Within HSE06 hybrid DFT, KAgF3 (Pnma) is found to have a calculated minimum direct band gap of 2.09 eV.